Simulation summary

compound, system, method, remark, result
polar orthorhombic (Pca21) ZrO2 with Gd on 12.5% of the cation sites and Ta on 12.5% of the cation sites, "stress-free, one quasi-random Zr24Gd4Ta4O64 cell, lowest unconstrained path found for polarization reversal in 32 formula units", r2SCAN+rVV10, the saddle is unconfirmed; 4f levels left out, volume per cation at the transition state 34.68 Å³; calculated band gap Eg (at the transition state) 4.2 eV
antipolar orthorhombic (Pbca) ZrO2 with Ca on 3.12% of the cation sites and compensating vacancies on 1.56% of the O sites, "clamped to the polar phase's (001) plane at -2% biaxial strain, in its own lowest orientation, one quasi-random Zr31CaO63 cell", r2SCAN+rVV10, -, volume/cation 33.83 Å³; mean of the two in-plane normal stresses (positive in tension) -0.1 GPa
Pca2₁ HfO₂ with 6.25% Si on the cation sites, "on a (001) polar-phase template at +2% epitaxial strain, in its own energetically favored orientation, one Hf₃₀Si₂O₆₄ quasirandom configuration", r2SCAN+rVV10, -, volume/cation 33.75 Å³; mean of the two in-plane normal stresses (positive in tension) 4.1 GPa
erbium-doped wurtzite AlN (33.3% of cation sites), "stress-free, single Al₃₂Er₁₆N₄₈ special quasirandom structure, collective polarization reversal through the hexagonal-BN-like intermediate", r2SCAN+rVV10, 4f levels left out, volume per cation at the transition state 24.09 Å³; transition-state c/a ratio 1.291; calculated band gap Eg (at the transition state) 1.8 eV
yttrium-doped wurtzite GaN (16.7% of cation sites), "(0001) film, εxx = εyy = 0%, single SQS cell (Ga₄₀Y₈N₄₈)", r2SCAN+rVV10, -, volume/cation 24.51 Å³; ratio of lattice constants c/a 1.597; ū (cell-averaged internal parameter) 0.3822; mean of the two in-plane normal stresses (positive in tension) 0.0 GPa
layered hexagonal (held flat) AlN with In on 50% of the cation sites, "stress-free, one quasi-random Al24In24N48 cell", r2SCAN+rVV10, -, volume/cation 24.47 Å³; ratio of lattice constants c/a 1.317
gallium-doped wurtzite Al₀.₇₅Sc₀.₂₅N (8.33% of cation sites), "(0001) film biaxially strained by +3%, one Al₃₂Sc₁₂Ga₄N₄₈ SQS, P reversal in 48 f.u., lowest path found, path unconstrained", r2SCAN+rVV10, -, volume per cation at the transition state 23.01 Å³; transition-state c/a ratio 1.452; calculated band gap Eg (at the transition state) 2.9 eV
rock salt AlN with Zn on 12.5% of the cation sites and Mo on 4.17% of the cation sites, "stress-free, one quasi-random Al40Zn6Mo2N48 cell", r2SCAN+rVV10, -, volume/cation 17.13 Å³
polar orthorhombic (Pca21) HfO2 with Sr on 3.12% of the cation sites and compensating vacancies on 1.56% of the O sites, "stress-free, one quasi-random Hf31SrO63 cell, uniform polarization reversal through the tetragonal structure", r2SCAN+rVV10, -, volume per cation at the transition state 33.40 Å³; calculated band gap Eg (at the transition state) 4.4 eV
"Pca2₁ HfO₂:N (3.12% anion-site substitution, 1.56% of O sites vacant for charge compensation)", "zero stress, Hf₃₂O₆₁N₂ supercell, homogeneous switching with the polar and spacer layers exchanging roles", r2SCAN+rVV10, another path to the same state is lower, volume per cation at the transition state 35.26 Å³; calculated band gap Eg (at the transition state) 3.3 eV
"tetragonal (P42/nmc) phase of ZrO₂ doped with La on 6.25% of cation sites, with 1.56% of the O sites vacant for charge compensation", "on a (001) polar-phase template at 0% epitaxial strain, in its own energetically favored orientation, one Zr₃₀La₂O₆₃ quasirandom configuration", r2SCAN+rVV10, -, volume/cation 34.49 Å³; mean of the two in-plane normal stresses (positive in tension) 0.8 GPa
wurtzite Al0.67Sc0.33N with B on 8.33% of the cation sites, "(0001) film at 0% biaxial strain, one quasi-random Al28Sc16B4N48 cell, uniform polarization reversal through the layered hexagonal structure", r2SCAN+rVV10, -, volume per cation at the transition state 20.52 Å³; transition-state c/a ratio 1.386; calculated band gap Eg (at the transition state) 1.8 eV
"vacancy-compensated Mg-doped Pca2₁ Hf₀.₅Zr₀.₅O₂, Mg on 3.12% of cation sites and vacancies on 1.56% of O sites", "(001) film, εxx = εyy = +3%, single SQS cell (Zr₁₆Hf₁₅MgO₆₃)", r2SCAN+rVV10, -, "volume/cation 34.99 Å³; average polar distortion amplitude per anion, measured from the fluorite positions 0.229 angstrom; mean of the two in-plane normal stresses (positive in tension) 10.9 GPa"
polar Pca2₁ orthorhombic Hf₀.₅Zr₀.₅O₂, "on a (001) polar-phase template at -2% epitaxial strain, in its own energetically favored orientation, one Hf₁₆Zr₁₆O₆₄ quasirandom configuration", r2SCAN+rVV10, -, volume/cation 33.47 Å³; mean of the two in-plane normal stresses (positive in tension) -0.5 GPa
polar orthorhombic (Pca21) ZrO2 with Al on 6.25% of the cation sites and compensating vacancies on 1.56% of the O sites, "(001) film at -3% biaxial strain, one quasi-random Zr30Al2O63 cell, lowest unconstrained path found for polarization reversal in 32 formula units", r2SCAN+rVV10, -, volume per cation at the transition state 32.45 Å³; calculated band gap Eg (at the transition state) 4.1 eV
polar orthorhombic (Pca21) ZrO2 with Ti on 6.25% of the cation sites, "(001) film at -3% biaxial strain, one quasi-random Zr30Ti2O64 cell, uniform polarization reversal through the tetragonal structure", r2SCAN+rVV10, -, volume per cation at the transition state 32.26 Å³; calculated band gap Eg (at the transition state) 3.4 eV